First-principles data

| Compound | Symmetry | System | Method | Result |
|---|---|---|---|---|
| Hf2CN | No. 164 | (10-10) slab, 8.2 Å thick film | r2SCAN | workfunction 3.5 eV |
| Cd4Te3Se | No. 186 | - | PBEsol | V/N 33 Å^3/atom |
| Ni3Cl5Br | No. 8 | - | rev-vdW-DF2 | mean bond length at the Ni site for 6-fold coordination 2.409 angstrom |
| SnSeS | - | film, in (110) orientation,, ~8 Å slab cut parallel to {100} of the cubic parent structure, with O occupying the outermost S sites | PBEsol | mean nearest-neighbour distance 2.407 angstrom; thickness d from the bottommost to the topmost atom 6.271 angstrom; dNN between a substituted site and the rest of the film 2.044 angstrom |